Calculated properties

compound; symmetry; method; volume [Å³ per atom]
MgYAu2; Amm2, orthorhombic; PBEsol; 21
Fe2Al3Ga; C2, monoclinic; WC; 13